First-principles data

DFT-r2SCAN predicts that W2ZnO4 in Fd-3m (-1.5% equibiaxial strain in (111)) has a lattice constant a of 8.519 Å, a density of 10.69 g/cm³, a mean distance to the nearest neighbour of 1.935 Å, a shortest distance from W to its first shell of neighbours of 2.114 Å, a longest distance from W to its first shell of neighbours of 2.122 Å and a strain normal to the (111) plane of 2.786 %.
DFT-PBEsol gives Na2CuPS4 in I-4 a lowest optical phonon at the zone centre (negative if imaginary) of 55.37 cm⁻¹, a mean electronic relative permittivity of 5.716, a long-wavelength refractive index (mean over directions) of 2.391 and a birefringence (extraordinary less ordinary index) of -0.096.
PET-OMat-S (machine-learned potential) predicts that AgMg2GaS4 in I-42m has a bulk modulus of 57 GPa.
DFT-PBEsol predicts that Cr2Zn in I4/mmm (remark: not the ground state; doubtful) has a lowest optical phonon at the zone centre (negative if imaginary) of 88.51 cm⁻¹.
DFT-PBEsol predicts that InGa4N5 in I-4 has a bulk modulus of 176 GPa.
B3PW91 gives NaAcPb2Se2S2 in Imm2 a theoretical band gap of 1.79 eV.
PBEsol+SOC gives Cs2ThCl4IBr in Cm (remark: doubtful: it includes the strain energy of another functional's geometry) a formation energy of -2.04 eV per atom.
DFT-HSE06 predicts that Mn3Pb in P4mm has a bulk modulus of 57 GPa.
DFT (LDA) gives In3BN4 in P-43m a bulk modulus of 182 GPa.
WC predicts that TaPt in P4/mmm has a formation energy of -0.67 eV per atom.
DFT-PBEsol gives Ag3Ga in Pm-3m ((111) biaxial strain, ε_∥ = +1.6%, ε_⊥ = 0) a density of states within about 0.2 eV of the Fermi level of 0.319 states/eV per atom, a mean Fermi velocity of 11.19 10⁵ m/s, an energy relative to the unstrained cell of 6.402 meV/atom and a mean in-plane stress, positive in tension of 3.595 GPa.
HSE12s predicts that MgHfPtZn in F-43m (+0.75% equibiaxial strain in (001)) has a lowest optical phonon at the zone centre (negative if imaginary) of 89.94 cm⁻¹.
DFT-r2SCAN gives HgZnSi2P4 in I-4 (remark: without LO-TO splitting) a highest zone-center phonon of 492 cm⁻¹.
DFT-HSE06 gives TiNi4Al5 in P4/mmm a volume of 12.6 Å³ per atom.
PET-MAD-S 1.6 (machine-learned potential) gives Ta2SiC in R-3m (remark: doubtful: the cell is unstable against strain in DFT) a bulk modulus of 207 GPa.
DFT-r2SCAN gives In3Al2AsSb4 in R3m (+2% biaxial strain in the (10-10) plane, other dimensions held) an energy relative to the unstrained cell of 9.041 meV/atom and a mean in-plane stress, positive in tension of 2.197 GPa.
HISS gives TiRhAl6 in P4/mmm a lowest optical phonon at the zone centre (negative if imaginary) of 70.48 cm⁻¹.
r2SCAN+rVV10 predicts that TaMnCrS6 in Cm has a highest zone-centre vibration of the computed cell of 399.9 cm⁻¹ and a largest spin moment on one atom of 3.159 μB.
DFT-r2SCAN predicts that TiCr3 in Immm has a formation energy of 0.24 eV per atom.
DFT-r2SCAN gives In4AlN5 in Imm2 ([010] axis strained by +2.4%, remaining dimensions unchanged) a mean distance to the nearest neighbour of 2.069 Å, a shortest distance from Al to its first shell of neighbours of 1.914 Å and a longest distance from Al to its first shell of neighbours of 1.985 Å.
optB86b-vdW gives Ta3Nb4 in I4/mmm (-1.5% equibiaxial strain in (110)) a density of states within about 0.2 eV of the Fermi level of 1.494 states/eV per atom.
r2SCANh predicts that HgZnSSe in R3m has a theoretical smallest direct gap of 0.684 eV.
DFT-PBEsol predicts that FeRhPt4 in Amm2 (remark: without LO-TO splitting) has a highest zone-center phonon of 207 cm⁻¹.
DFT-HSE06 gives Rb2Ba2BiSb in P-4m2 a volume of 50.5 Å³ per atom.
DFT-HSE06 predicts that YCo3B2 in P6/mmm (external pressure of 5 GPa) has a density of states within about 0.2 eV of the Fermi level of 0.298 states/eV per atom.
SCAN gives HfAuAl in P63/mmc (remark: doubtful: it includes the strain energy of another functional's geometry) an energy relative to the F-43m structure of 52.64 meV/atom.
MACE-MPA-0 (machine-learned potential) gives La2Co4Bi3As in Amm2 (remark: without LO-TO splitting) a highest zone-center phonon of 273 cm⁻¹.
DFT-r2SCAN gives Sc2InS in R3m a resistivity from phonons at 300 K (in the basal plane) of 26.71 μΩ cm, a resistivity from phonons at 300 K (along c) of 58.84 μΩ cm, an electron-phonon coupling constant λ of 0.302 and an electrons' mean free path at 300 K of 6.689 nm.
r2SCAN+rVV10 predicts that RuNi2Cu in P-6m2 has a volume of 11.5 Å³ per atom.
MACE-MPA-0 (machine-learned potential) predicts that Pt5SiAs in P4/mmm (remark: doubtful: the cell is unstable against strain in DFT) has a bulk modulus of 219 GPa.
DFT-r2SCAN gives Cd3GeN in Pm-3m a formation energy of 0.50 eV per atom.
HISS gives NaBTiO4 in I-4 a theoretical smallest direct gap of 6.972 eV, a shear modulus (Hill average) of 39.50 GPa, a Young's modulus (Hill average) of 99.07 GPa, an elastic constant C11 of 128.2 GPa, an elastic constant C12 of 27.34 GPa and an elastic constant C13 of 42.50 GPa.